{"formula": "bare α-quartz SiO2(0001), closed by siloxane bridges", "case": "reaction H2 → H* + H* (dissociative adsorption), 1.44 nm² cell", "xc": "transition-state theory on r2SCAN+rVV10", "remark": "this method missed its lab check on barriers; another bond may react more easily; may be largely strain", "log10 of the rate of crossing the barrier in s⁻¹ (from the gas at 1 Torr, per free site, 100 °C)": -42.1, "log10 of the rate of crossing the barrier in s⁻¹ (from the gas at 1 Torr, per free site, 200 °C)": -32.3, "log10 of the rate of crossing the barrier in s⁻¹ (from the gas at 1 Torr, per free site, 300 °C)": -26.0, "log10 of the rate of crossing the barrier in s⁻¹ (from the gas at 1 Torr, per free site, 400 °C)": -21.5}
{"formula": "(110) surface of silicon with every outermost atom terminated by a single hydrogen atom", "case": "etch step H2O2(g) → H2O (near the surface, with no covalent bond to it) + O (on the site's own Si and its neighbour Si), with the surface's Si-Si parted (the first reaction of H2O2 near the Si-Si back bond of (*Si)(*SiH)2SiF), A_cell = 1.25 nm²", "xc": "transition-state theory on rev-vdW-DF2//r2SCAN+rVV10", "remark": "r2SCAN+rVV10 missed its lab check on barriers; a structure isn't fully relaxed; another bond may react more easily", "log10 of the rate of crossing the barrier in s⁻¹ (from the gas at 1 Torr, per free site, 25 °C)": -1.4, "log10 of the rate of crossing the barrier in s⁻¹ (from the gas at 1 Torr, per free site, 250 °C)": 0.2, "log10 of the rate of crossing the barrier in s⁻¹ (from the gas at 1 Torr, per free site, 600 °C)": 1.2, "log10 of the rate constant of crossing the barrier in s⁻¹ (from the adsorbed state, 25 °C)": 5.1, "log10 of the rate constant of crossing the barrier in s⁻¹ (from the adsorbed state, 250 °C)": 8.0}